Computed values

r2SCAN run on tetragonal Ni₃Be₂ in No. 123 finished: G = 106 GPa, E-modulus = 270 GPa
r2SCAN run on monoclinic LuMo(PO₄)₃ in No. 14 finished: G = 39 GPa, E-modulus = 93 GPa
r2SCAN+rVV10 run on triclinic RaSn₁₂Te₁₃ in No. 1 finished: G = 17 GPa, E-modulus = 43 GPa
r2SCAN run on triclinic Pt₄Bi₃Sb₅ in No. 1 finished: G = 54 GPa, E-modulus = 138 GPa
r2SCAN run on tetragonal Ti₃Tc₂Cd in No. 123 finished: G = 65 GPa, E-modulus = 171 GPa
r2SCAN run on tetragonal La₆AgSb₅ in No. 139 finished: G = 29 GPa, E-modulus = 74 GPa
PBEsol run on tetragonal Hf₆Zr₈Pd₇ in No. 139 finished: G = 56 GPa, E-modulus = 149 GPa
r2SCAN+U run on tetragonal Ni₁₈ThO₂₀ in No. 129 finished: G = 99 GPa, E-modulus = 255 GPa
r2SCAN run on monoclinic Cs₂TeBrClF₄ in No. 15 finished: G = 5 GPa, E-modulus = 12 GPa
r2SCAN+rVV10 run on monoclinic diamminedichlorocadmium in No. 12 finished: G = 11 GPa, E-modulus = 28 GPa
r2SCAN run on Cu3Sc2AlO6 in P6322 finished: G = 59 GPa, E-modulus = 158 GPa
r2SCAN run on hexagonal WOs₃Ir₃ in No. 176 finished: G = 239 GPa, E-modulus = 596 GPa
r2SCAN+U run on Ba4Fe3Cr(SO4)8 in P-1 finished: G = 28 GPa, E-modulus = 68 GPa
r2SCAN run on cubic ScTiN₂ in No. 227 finished: G = 194 GPa, E-modulus = 463 GPa
r2SCAN run on trigonal ScZrMnAl₃ in No. 164 finished: G = 84 GPa, E-modulus = 198 GPa
r2SCAN run on orthorhombic Zr₃CoSi₃ in No. 63 finished: G = 115 GPa, E-modulus = 281 GPa
r2SCAN run on β-lithium metatitanate finished: G = 80 GPa, E-modulus = 196 GPa
r2SCAN run on MnCoNiGa in I-4m2 finished: G = 65 GPa, E-modulus = 171 GPa
r2SCAN run on orthorhombic BaTiN₂ in No. 61 finished: G = 42 GPa, E-modulus = 110 GPa
r2SCAN run on cubic titanium(IV) oxide in No. 227 finished: G = 80 GPa, E-modulus = 197 GPa [measured: TiO2 (phase not stated): Young's modulus 280 GPa (typical, dense ceramic); TiO2 (rutile, P42/mnm): shear modulus 113.1 GPa]
r2SCAN+rVV10 run on cubic ordered KTe₀.₅Se₁.₅ in No. 198 finished: G = 7 GPa, E-modulus = 18 GPa
r2SCAN run on monoclinic Cu₂NiO₄ in No. 12 finished: G = 45 GPa, E-modulus = 119 GPa
r2SCAN run on monoclinic Nb₃Fe₃Al₂ in No. 15 finished: G = 82 GPa, E-modulus = 211 GPa
r2SCAN+rVV10 run on cubic Ba₇LaO₈ in No. 225 finished: G = 41 GPa, E-modulus = 106 GPa